- InGaZnO4 in the amorphous phase, O atom (neighbours Zn at 1.92 Å (which has 4 O), In at 2.00 Å (4 O), In at 2.07 Å (6 O)), pristine structure from quench run 8, 1 eV line broadening, absolute energy scale set by the measured peak of ZnO: r2SCAN with a full core hole (remark: not checked against measurements; a learned potential made the glass) O K-edge XANES peak height (absolute cross section, peak 1 of 4) 0.83 Mb, O K-edge absorption cross section at the 2nd of 4 peaks 0.68 Mb, O K-edge XANES peak cross-section (peak 3 of 4) 0.67 Mb, oxygen K-edge X-ray absorption cross section at peak 4 of 4 0.46 Mb